MgZnCd2S2Se2 (space group Pm)
functional: r2SCAN meta-GGA
average bond length from Cd to its 4 closest atoms: 2.593 Å
average bond length from Zn to its 4 closest atoms: 2.426 Å